DFT results

We ran r2SCAN meta-GGA on Ca2Ag3TaO6 in C2/m, No. 12 and found that its elastic constant C44 is 9.1 GPa, its elastic constant C55 is 11.9 GPa, its elastic constant C66 is 46.6 GPa, its elastic constant C15 is 1.3 GPa, its elastic constant C25 is -1.1 GPa and its elastic constant C35 is -2.1 GPa. We ran r2SCAN meta-GGA on BaPtSi2 in Pmmn, No. 59 and found that its elastic constant C44 is 43.2 GPa, its elastic constant C55 is 9.8 GPa and its elastic constant C66 is 55.4 GPa.